Computed values

DFT (r2SCAN) predicts that Ba2Zn3Ga (Cm) has an electric field gradient Vzz at Ga of 5.08 ×10²¹ V/m², an EFG asymmetry parameter η at the Ga site of 0.46, a size of the Ga NMR quadrupolar coupling CQ of 21.0 MHz and a highest NQR transition frequency for Ga of 10.9 MHz.